Calculated properties

- Ba4CuF12Ni (C2/m): HSE06 hybrid DFT maximum local spin moment 1.779 μ_B
- Ag2AlInSSe3 (P1): r2SCAN meta-GGA cell volume per atom 25 Å³/atom
- Ag2CoSc3 (P4/mmm): WC total magnetic moment per atom 0.1 μB per atom
- titanium dichloride (TiCl2) (Fmm2), -0.5% biaxial strain in the (010) plane: rVV10 (remark: doubtful) hole eff. mass (directional harmonic avg.) 0.972 m0
- CuLuO3 (Pbcm): r2SCAN meta-GGA cell volume per atom 12 Å³/atom
- ZrSiO4 (Cmmm): GGA-PBEsol static εr 29 [experiment: ZrSiO4 (phase not stated): static permittivity 12.5 (approximate value)]
- TaCo (Pm-3m): mBEEF (remark: not the ground state) total magnetic moment per atom 0.9 μB per atom
- C6H14CuN4O12 (P-1): vdW-DF-C09 maximum local spin moment 0.608 μ_B